Calculated properties

When one added water molecule (whole or as two hydroxyls) in amorphous InGaZnO4 of low density (5.53 g/cm³) (at a site beside a void where it rests at charge 0 as two hydroxyls, with O bonded to Ga at 1.97 Å, In at 2.15 Å, and O bonded to Ga at 1.93 Å, In at 2.16 Å) is calculated with r²SCAN (remark: a learned potential made the glass; not checked against measurements, and a related check on crystals missed; one site in one model), the energy as two hydroxyls less that as the whole molecule is -0.12 eV.
We ran HSE on a water molecule taken up intact or as two OH groups by an amorphous oxide of indium, gallium and zinc in the atomic ratio 2:1:3 (at a site beside a void where it rests at charge 0 as two hydroxyls, with O bonded to Zn at 1.92 Å, Zn at 2.01 Å, In at 2.25 Å, and O bonded to Zn at 1.92 Å, Zn at 2.06 Å, Zn at 2.20 Å) (remark: a learned potential made the glass; not checked against measurements, and a related check on crystals missed; one site in one model) and found that its energy as two hydroxyls less that as the whole molecule is -0.38 eV.
When one added water molecule (whole or as two hydroxyls) in amorphous In-Ga oxide (In:Ga = 3:1) (at a site beside a void where it rests at charge 0 as two hydroxyls, with O bonded to Ga at 1.97 Å, In at 2.23 Å, In at 2.63 Å, and O bonded to Ga at 1.91 Å, In at 2.28 Å) is calculated with DD-PBE0 (remark: a learned potential made the glass; not checked against measurements, and a related check on crystals missed; one site in one model), the energy as two hydroxyls less that as the whole molecule is -0.87 eV.
When a water molecule taken up intact or as two OH groups by an amorphous oxide of indium, gallium and zinc in the atomic ratio 1:4:1 (at a site beside a void where it rests at charge 0 as a whole molecule, with O bonded to In at 2.31 Å) is calculated with HSE (remark: a learned potential made the glass; not checked against measurements, and a related check on crystals missed; one site in one model), the energy as two hydroxyls less that as the whole molecule is 0.07 eV.
When one added water molecule (whole or as two hydroxyls) in amorphous Ga-Zn oxide (Ga:Zn = 1:5) (at a site beside a void where it rests at charge 0 as two hydroxyls, with O bonded to Zn at 2.01 Å, Zn at 2.05 Å, Zn at 2.09 Å, and O bonded to Ga at 1.94 Å, Zn at 2.07 Å, Zn at 2.12 Å) is calculated with r²SCAN (remark: a learned potential made the glass; not checked against measurements, and a related check on crystals missed; one site in one model; includes a lasting rearrangement of the glass), the energy as two hydroxyls less that as the whole molecule is -0.38 eV.
When a water molecule taken up intact or as two OH groups by an amorphous oxide of indium, gallium and zinc in the atomic ratio 10:1:1 (at a site beside a void where it rests at charge 0 as two hydroxyls, with O bonded to In at 2.12 Å, In at 2.14 Å, and O bonded to In at 2.12 Å, In at 2.18 Å) is calculated with r²SCAN (remark: a learned potential made the glass; not checked against measurements, and a related check on crystals missed; one site in one model), the energy as two hydroxyls less that as the whole molecule is -0.77 eV.
We ran r²SCAN on a water molecule taken up intact or as two OH groups by an amorphous oxide of indium, gallium and zinc in the atomic ratio 1:1:2 (at a site beside a void where it rests at charge 0 as two hydroxyls, with O bonded to Zn at 1.92 Å, Zn at 2.08 Å, In at 2.35 Å, and O bonded to Ga at 1.83 Å, Zn at 1.97 Å) (remark: a learned potential made the glass; not checked against measurements, and a related check on crystals missed; one site in one model) and found that its energy as two hydroxyls less that as the whole molecule is -0.91 eV.
We ran DD-PBE0 on one added water molecule (whole or as two hydroxyls) in amorphous Ga-Zn oxide (Ga:Zn = 2:1) (at a site beside a void where it rests at charge 0 as two hydroxyls, with O bonded to Ga at 1.87 Å, Zn at 2.06 Å, and O bonded to Ga at 1.88 Å, Zn at 2.05 Å) (remark: a learned potential made the glass; not checked against measurements, and a related check on crystals missed; one site in one model) and found that its energy as two hydroxyls less that as the whole molecule is -0.14 eV.
When one added water molecule (whole or as two hydroxyls) in amorphous In-Zn oxide (In:Zn = 1:2) (at a site beside a void where it rests at charge 0 as two hydroxyls, with O bonded to Zn at 2.02 Å, In at 2.15 Å, In at 2.26 Å, and O bonded to Zn at 2.01 Å, Zn at 2.04 Å, In at 2.16 Å) is calculated with HSE06 (relaxed in HSE06) (remark: a learned potential made the glass; not checked against measurements, and a related check on crystals missed; one site in one model), the energy as two hydroxyls less that as the whole molecule is -0.67 eV.
When a water molecule taken up intact or as two OH groups by an amorphous oxide of indium, gallium and zinc in the atomic ratio 3:1:1 (at a site beside a void where it rests at charge 0 as two hydroxyls, with O bonded to Zn at 2.04 Å, Zn at 2.08 Å, Zn at 2.12 Å, and O bonded to Ga at 2.10 Å, In at 2.12 Å, Zn at 2.12 Å) is calculated with DD-PBE0 (remark: a learned potential made the glass; not checked against measurements, and a related check on crystals missed; one site in one model), the energy as two hydroxyls less that as the whole molecule is -0.50 eV.
When one added water molecule (whole or as two hydroxyls) in amorphous In-Ga-Zn oxide (In:Ga:Zn = 1:3:6) (at a site beside a void where it rests at charge 0 as two hydroxyls, with O bonded to Ga at 1.86 Å, Ga at 1.90 Å, and O bonded to Zn at 1.97 Å, Zn at 2.04 Å, Zn at 2.07 Å) is calculated with DD-PBE0 (remark: a learned potential made the glass; not checked against measurements, and a related check on crystals missed; one site in one model), the energy as two hydroxyls less that as the whole molecule is -1.09 eV.
When one added water molecule (whole or as two hydroxyls) in amorphous Ga2O3 (at a site beside a void where it rests at charge 0 as two hydroxyls, with O bonded to Ga at 1.92 Å, Ga at 1.94 Å, and O bonded to Ga at 1.88 Å, Ga at 1.95 Å) is calculated with HISS (remark: a learned potential made the glass; not checked against measurements, and a related check on crystals missed; one site in one model), the energy as two hydroxyls less that as the whole molecule is -0.89 eV.
When one added water molecule (whole or as two hydroxyls) in amorphous In-Ga-Zn oxide (In:Ga:Zn = 4:2:3) (at a site beside a void where it rests at charge 0 as two hydroxyls, with O bonded to In at 2.19 Å, In at 2.19 Å, Ga at 2.29 Å, and O bonded to In at 2.13 Å, In at 2.16 Å) is calculated with r²SCAN (remark: a learned potential made the glass; not checked against measurements, and a related check on crystals missed; one site in one model), the energy as two hydroxyls less that as the whole molecule is -0.25 eV.
When a water molecule taken up intact or as two OH groups by an amorphous oxide of indium, gallium and zinc in the atomic ratio 5:1:3 (at a site beside a void where it rests at charge 0 as two hydroxyls, with O bonded to Zn at 2.03 Å, In at 2.22 Å, In at 2.31 Å, and O bonded to In at 2.13 Å, In at 2.16 Å, In at 2.43 Å) is calculated with r²SCAN (remark: a learned potential made the glass; not checked against measurements, and a related check on crystals missed; one site in one model), the energy as two hydroxyls less that as the whole molecule is -1.35 eV.
We ran HSE on one added water molecule (whole or as two hydroxyls) in amorphous Ga-Zn oxide (Ga:Zn = 1:1) (at a site beside a void where it rests at charge 0 as two hydroxyls, with O bonded to Zn at 2.10 Å, Zn at 2.16 Å, Ga at 2.16 Å, and O bonded to Ga at 1.88 Å, Zn at 2.17 Å, Zn at 2.44 Å) (remark: a learned potential made the glass; not checked against measurements, and a related check on crystals missed; one site in one model) and found that its energy as two hydroxyls less that as the whole molecule is -0.38 eV.
When a water molecule taken up intact or as two OH groups by an amorphous oxide of indium, gallium and zinc in the atomic ratio 2:1:1 (at a site beside a void where it rests at charge 0 as a whole molecule, with O bonded to Zn at 2.11 Å) is calculated with HSE06 (relaxed in HSE06) (remark: a learned potential made the glass; not checked against measurements, and a related check on crystals missed; one site in one model), the energy as two hydroxyls less that as the whole molecule is 0.02 eV.
When a water molecule taken up intact or as two OH groups by an amorphous oxide of indium, gallium and zinc in the atomic ratio 1:2:1 (at a site beside a void where it rests at charge 0 as two hydroxyls, with O bonded to Zn at 2.02 Å, Ga at 2.05 Å, Ga at 2.05 Å, and O bonded to Zn at 2.03 Å, In at 2.12 Å) is calculated with r²SCAN (remark: a learned potential made the glass; not checked against measurements, and a related check on crystals missed; one site in one model), the energy as two hydroxyls less that as the whole molecule is -0.41 eV.
When a water molecule taken up intact or as two OH groups by an amorphous oxide of indium, gallium and zinc in the atomic ratio 3:1:2 (at a site beside a void where it rests at charge 0 as two hydroxyls, with O bonded to Zn at 2.05 Å, In at 2.23 Å, In at 2.36 Å, and O bonded to In at 2.07 Å, In at 2.15 Å) is calculated with DD-PBE0 (remark: a learned potential made the glass; not checked against measurements, and a related check on crystals missed; one site in one model), the energy as two hydroxyls less that as the whole molecule is -0.35 eV.
We ran HSE06 (relaxed in HSE06) on one added water molecule (whole or as two hydroxyls) in amorphous In-Zn oxide (In:Zn = 1:5) (at a site beside a void where it rests at charge 0 as two hydroxyls, with O bonded to Zn at 1.98 Å, Zn at 2.01 Å, In at 2.25 Å, and O bonded to Zn at 1.98 Å, In at 2.24 Å) (remark: a learned potential made the glass; not checked against measurements, and a related check on crystals missed; one site in one model) and found that its energy as two hydroxyls less that as the whole molecule is -0.85 eV.
We ran HISS on a water molecule taken up intact or as two OH groups by an amorphous oxide of indium, gallium and zinc in the atomic ratio 4:1:1 (at a site beside a void where it rests at charge 0 as two hydroxyls, with O bonded to In at 2.17 Å, In at 2.22 Å, In at 2.26 Å, and O bonded to In at 2.24 Å, In at 2.24 Å) (remark: a learned potential made the glass; not checked against measurements, and a related check on crystals missed; one site in one model; includes a lasting rearrangement of the glass) and found that its energy as two hydroxyls less that as the whole molecule is -0.09 eV.
We ran HSE06 (relaxed in HSE06) on one added water molecule (whole or as two hydroxyls) in amorphous In-Ga oxide (In:Ga = 1:5) (at a site beside a void where it rests at charge 0 as two hydroxyls, with O bonded to Ga at 1.88 Å, Ga at 1.90 Å, and O bonded to Ga at 1.96 Å, Ga at 2.10 Å) (remark: a learned potential made the glass; not checked against measurements, and a related check on crystals missed; one site in one model) and found that its energy as two hydroxyls less that as the whole molecule is -0.35 eV.
When one H2O molecule incorporated in a-In2O3 (intact or as two OH groups) (mean over sites beside voids) is calculated with DD-PBE0 (remark: a learned potential made the glass; not checked against measurements, and a related check on crystals missed), the energy as two hydroxyls less that as the whole molecule is -0.59 eV.
We ran HISS on a water molecule taken up intact or as two OH groups by an amorphous oxide of indium, gallium and zinc in the atomic ratio 2:1:2 (at a site beside a void where it rests at charge 0 as two hydroxyls, with O bonded to Ga at 2.10 Å, Zn at 2.19 Å, In at 2.28 Å, and O bonded to Ga at 1.92 Å, Zn at 2.20 Å, In at 2.22 Å) (remark: a learned potential made the glass; not checked against measurements, and a related check on crystals missed; one site in one model) and found that its energy as two hydroxyls less that as the whole molecule is 0.26 eV.
When one added water molecule (whole or as two hydroxyls) in amorphous In-Zn oxide (In:Zn = 1:1) (at a site beside a void where it rests at charge 0 as two hydroxyls, with O bonded to In at 2.12 Å, Zn at 2.16 Å, Zn at 2.29 Å, and O bonded to Zn at 2.04 Å, In at 2.29 Å, In at 2.33 Å) is calculated with DD-PBE0 (remark: a learned potential made the glass; not checked against measurements, and a related check on crystals missed; one site in one model; includes a lasting rearrangement of the glass), the energy as two hydroxyls less that as the whole molecule is -0.53 eV.
When a water molecule taken up intact or as two OH groups by an amorphous oxide of indium, gallium and zinc in the atomic ratio 1:1:4 (at a site beside a void where it rests at charge 0 as two hydroxyls, with O bonded to Zn at 2.06 Å, Zn at 2.14 Å, In at 2.20 Å, and O bonded to Zn at 2.06 Å, In at 2.20 Å) is calculated with HSE06 (relaxed in HSE06) (remark: a learned potential made the glass; not checked against measurements, and a related check on crystals missed; one site in one model), the energy as two hydroxyls less that as the whole molecule is -1.91 eV.
We ran HSE on one added water molecule (whole or as two hydroxyls) in amorphous In-Zn oxide (In:Zn = 1:3) (at a site beside a void where it rests at charge 0 as two hydroxyls, with O bonded to Zn at 1.95 Å, Zn at 2.09 Å, Zn at 2.13 Å, and O bonded to Zn at 2.01 Å, In at 2.19 Å, Zn at 2.46 Å) (remark: a learned potential made the glass; not checked against measurements, and a related check on crystals missed; one site in one model; includes a lasting rearrangement of the glass) and found that its energy as two hydroxyls less that as the whole molecule is -0.70 eV.
We ran r²SCAN on a water molecule taken up intact or as two OH groups by an amorphous oxide of indium, gallium and zinc in the atomic ratio 5:1:6 (at a site beside a void where it rests at charge 0 as two hydroxyls, with O bonded to Zn at 1.99 Å, In at 2.30 Å, In at 2.47 Å, and O bonded to Zn at 2.01 Å, Zn at 2.03 Å, In at 2.16 Å) (remark: a learned potential made the glass; not checked against measurements, and a related check on crystals missed; one site in one model) and found that its energy as two hydroxyls less that as the whole molecule is -0.35 eV.
We ran HSE on one added water molecule (whole or as two hydroxyls) in amorphous In-Ga oxide (In:Ga = 1:2) (at a site beside a void where it rests at charge 0 as two hydroxyls, with O bonded to Ga at 1.92 Å, Ga at 2.12 Å, In at 2.48 Å, and O bonded to Ga at 1.98 Å, Ga at 1.98 Å) (remark: a learned potential made the glass; not checked against measurements, and a related check on crystals missed; one site in one model) and found that its energy as two hydroxyls less that as the whole molecule is -1.15 eV.
We ran r²SCAN on one added water molecule (whole or as two hydroxyls) in amorphous In-Ga oxide (In:Ga = 2:1) (at a site beside a void where it rests at charge 0 as two hydroxyls, with O bonded to Ga at 1.86 Å, In at 2.16 Å, and O bonded to Ga at 1.87 Å, In at 2.17 Å) (remark: a learned potential made the glass; not checked against measurements, and a related check on crystals missed; one site in one model) and found that its energy as two hydroxyls less that as the whole molecule is -0.62 eV.
We ran HISS on one added water molecule (whole or as two hydroxyls) in amorphous Ga-Zn oxide (Ga:Zn = 5:1) (at a site beside a void where it rests at charge 0 as two hydroxyls, with O bonded to Ga at 1.90 Å, Ga at 1.93 Å, Zn at 2.18 Å, and O bonded to Ga at 1.89 Å) (remark: a learned potential made the glass; not checked against measurements, and a related check on crystals missed; one site in one model; includes a lasting rearrangement of the glass) and found that its energy as two hydroxyls less that as the whole molecule is -0.07 eV.
When one added water molecule (whole or as two hydroxyls) in amorphous In-Ga oxide (In:Ga = 1:1) (at a site beside a void where it rests at charge 0 as two hydroxyls, with O bonded to In at 2.12 Å, In at 2.17 Å, and O bonded to Ga at 1.99 Å, Ga at 2.09 Å, In at 2.27 Å) is calculated with HSE06 (relaxed in HSE06) (remark: a learned potential made the glass; not checked against measurements, and a related check on crystals missed; one site in one model; includes a lasting rearrangement of the glass), the energy as two hydroxyls less that as the whole molecule is -0.06 eV.
When one added water molecule (whole or as two hydroxyls) in amorphous In-Ga-Zn oxide (In:Ga:Zn = 2:3:1) (at a site beside a void where it rests at charge 0 as two hydroxyls, with O bonded to Ga at 1.93 Å, In at 2.21 Å, and O bonded to Zn at 2.04 Å, In at 2.19 Å) is calculated with DD-PBE0 (remark: a learned potential made the glass; not checked against measurements, and a related check on crystals missed; one site in one model), the energy as two hydroxyls less that as the whole molecule is -1.00 eV.